When 4H-SiC (P63mc) (started as P63mc) is calculated with PET-MAD-S 1.6 (machine-learned potential), the energy relative to the P3m1 structure is 1.84 meV/atom.